Task: estimate the DFT-LDA result for CuGa₂Te₄ in I-42m (initial structure Fmm2).
Answer: bulk modulus 42 GPa